Ge4 Sn1 Sr2 Zn3 (P-4m2), neutral antisite strontium on the zinc sublattice (Sr_Zn) (4-fold site), 30-atom cell, chemical potentials of the pure elements
functional: PBEsol
defect formation energy: 0.13 eV

Ni1 O4 W1 (P2/c), antimony substituting for nickel (Sb_Ni), site fraction 1/4
functional: AM05+U
remark: not the ground state
net spin moment of the cell: 5 μB
largest spin moment on one atom: 1.743 μB

Al1 Lu1 Pd1 (P-62m), (10-10) surface, 12.4 Å thick film
functional: PBEsol
remark: doubtful
density of states within about 0.2 eV of the Fermi level: 0.738 states/eV per atom

Al4 Ge1 O10 Ti1 (Amm2), neutral antisite titanium on the aluminum sublattice (Ti_Al) (site 2 of 2), simulation box of 48 atoms
functional: HSE06
theoretical widest gap near the Fermi level: 3.409 eV
theoretical gap between filled and empty levels: 1.611 eV
net spin moment of the cell: 1 μB
largest spin moment on one atom: 0.701 μB

NaAcPb2SeS3 (Imm2)
functional: HSE06
energy of mixing from NaAcPb2S4 and NaAcPb2Se4 in the I-4m2 structure: 16.34 meV/atom

Ga1 In3 P1 Sb3 (Cm), (010) surface, 4.4 Å thick film
functional: GAM
theoretical band gap: 1.30 eV

Y2RuF2 (I4/mmm), (100) surface, 5.2 Å film
functional: PET-MAD-S 1.6 (machine-learned potential)
surface energy: 1.35 J/m²

H1 Se2 Y1 (P2_1/m), freestanding sheet, 2L
functional: rVV10
theoretical band gap: 1.61 eV

S2 Sn1 Sr1 (Pmn2_1), (100) surface, 6.2 Å thick film
functional: WC
theoretical band gap: 0.00 eV

Sc6Sn2N (Fm-3m), neutral Sn interstitial, 36-atom cell
functional: HSE06
density of states within about 0.4 eV of the Fermi level: 0.785 states/eV per atom

Ge2 Nb5 Ti1 (Amm2)
functional: r2SCAN
density: 8.086 g/cm³
mean distance to the nearest neighbour: 2.750 Å
lattice constant a: 4.703 Å
lattice constant b: 6.051 Å
lattice constant c: 9.492 Å
mean distance from Ti to its 11 nearest neighbours: 2.891 Å

TaS2 (R-3m), O substituting for S, 12.5% O
functional: HISS
density of states within about 0.4 eV of the Fermi level: 0.332 states/eV per atom

B4 Cr1 Ta1 (P6/mmm)
functional: PBEsol+DMFT
largest lasting moment of a d shell in the paramagnet: 1.001 μB
largest instantaneous moment of a d shell: 2.131 μB
mass enhancement of the quasiparticles: 1.865

Bi1 Cs2 F6 (P-3m1), neutral fluorine monovacancy (V_F), simulation box of 27 atoms
functional: HSEsol
remark: doubtful: the average over energy may be far from the value at the Fermi level itself, and can even change the other way
density of states within about 0.4 eV of the Fermi level: 0.019 states/eV per atom

Bi2 Mg1 Ni2 Zr1 (I-42d)
functional: r2SCAN
energy of formation: -0.42 eV per atom

AgHg2AlTe4 (I-42m)
functional: HSE06
elastic constant C44: 23.55 GPa
Poisson's ratio (Hill average): 0.326
longitudinal speed of sound in a polycrystal: 3.143 km/s
transverse speed of sound in a polycrystal: 1.597 km/s
elastic Debye temperature: 166.1 K